DFT results

Cl substituting for Cu at the coincidence interface of Al-terminated θ-CuAl2(001) with TiN(001), interfacial solute density of one atom per 0.72 nm², 1:4 surface cells in coincidence at 0°, TiN side strained by 0.3% and 0.3% by PBEsol (remark: the same calculation in r2SCAN missed its lab check; an idealized interface, with no sites tried inside the TiN) → effect of solute on work of separation, per solute atom, Rice-Wang (positive = cohesion-enhancing, negative = embrittling), CuAl2-side fracture surface carrying the solute -1.99 eV